Computed values

| compound | symmetry | case | theory | remark | result |
|---|---|---|---|---|---|
| an extra Rh atom in amorphous MgAl2O4 | - | charge +1, Fermi level at mid-gap, mean over cells' lowest sites | HSE06 on r²SCAN geometries | not checked against measurements; a learned potential made the glass | E_sol vs. isolated Rh atom -2.11 eV |
| Ta dissolved interstitially in a-SiCN:H with 39% H | - | q = +3 e, Fermi level in mid-gap, arithmetic mean over the global-minimum sites of the cells | DD-PBE0 on r²SCAN geometries | not checked against measurements; the glass is a bond-switching model; an electronic state is unsure; the glass settled further in some cells | E_sol vs. isolated Ta atom -1.98 eV |
| V2AlC | #194 | antimony substitutional on aluminum (Sb_Al) | PBEsol on r²SCAN geometries | not checked against measurements | dissolution energy of Sb with elemental bulk Sb and Al as reference states 0.54 eV |
| interstitial Ni in amorphous HfSiO4 | - | q = +2 e, Fermi level in mid-gap, arithmetic mean over the global-minimum sites of the cells | PBEsol on r²SCAN geometries | not checked against measurements; a learned potential made the glass | solution energy relative to bulk Ni 2.38 eV; E_sol vs. isolated Ni atom -3.08 eV |